Crystal & Space group & Case & Functional & Remark & Surface energy [J/m2] & experiment \\
\hline
Sb4Se3Te3 & C2/m & (010) surface, 6.2 Å film & LDA & doubtful: it includes the strain energy of another functional's geometry & 0.58 & - \\
rock-salt CaO & - & (001) face, 4.8 Å film & rigid-ion Morse (force field) & - & 0.81 & CaO (Fm-3m): mean surface energy 1.31 J/m² (296 K, total surface energy, heat of solution) \\
Sn$_{2}$SSe & No. 166 & (11$\bar{2}$0) face, 8.4 Å film & PET-MAD-S 1.6 (machine-learned potential) & - & 0.12 & - \\
Al$_{5}$Cu$_{3}$Rh$_{2}$ & No. 8 & (010) face, 4.1 Å film & MACE-MPA-0 (machine-learned potential) & - & 1.36 & - \\
Mo$_{2}$WTa & No. 225 & (110) face, 4.5 Å film & PBEsol & - & 3.14 & - \\
TaTiSi$_{2}$ & No. 187 & (11$\bar{2}$0) face, 5.8 Å film & PET-OMAD-S (machine-learned potential) & - & 1.95 & - \\
HgMgO$_{2}$ & No. 156 & (11$\bar{2}$0) face, 6.7 Å film & PBE & doubtful: it includes the strain energy of another functional's geometry & 0.70 & - \\
Ga3AlP3As & R3m & (11-20) surface, 7.8 Å film & SevenNet-0 (machine-learned potential) & - & 0.68 & - \\
B1 HfC & - & (001) face, 7.0 Å film & rVV10 & doubtful: it includes the strain energy of another functional's geometry & 1.99 & HfC (phase not stated): mean surface energy 2.13 J/m² (1723 K, multiphase equilibrium) \\
Ag & No. 166 & (11$\bar{2}$0) face, 7.2 Å film & r2SCAN+rVV10 & doubtful: it includes the strain energy of another functional's geometry & 1.28 & Ag (Fm-3m): mean surface energy 1.14 J/m² (crystal-vapor) \\
CuSr$_{2}$O$_{4}$ & No. 139 & (001) face, 18.6 Å film & PBE+D3(BJ) & doubtful: it includes the strain energy of another functional's geometry & 0.79 & - \\
Li2TiF6 & P42/mnm & (001) surface, 8.9 Å film & LDA & - & 0.48 & - \\